Ge2Si5 [R3m] by PBEsol -> lattice constant a 3.886 Å, c 66.62 Å, ρ_calc 3.267 g cm⁻³, average nearest-neighbor distance 2.368 Å
Hf2TiGeO8 [Cm] by r2SCAN (remark: doubtful) -> harmonic average of the effective mass of holes over crystal directions 5.066 m_e